DFT results

We ran HSE06 on r²SCAN geometries on a Zn atom (bonded to 4 O; 2.45 Å from the defect) at interstitial H (charge -1; as a hydroxyl; nearest metals Ga at 2.4 Å, Zn at 2.5 Å, Zn at 2.5 Å, In at 2.6 Å and In at 3.1 Å) in amorphous InGaZnO4 of low density (5.24 g/cm³) (remark: such values missed their lab check; a learned potential made the glass; metals trap two of the electrons, and in HSE06 such forms are almost never as stable as charge +1; includes a lasting rearrangement of the glass) and found that its ⁶⁷Zn NQCC (C_Q) is 28.1 MHz.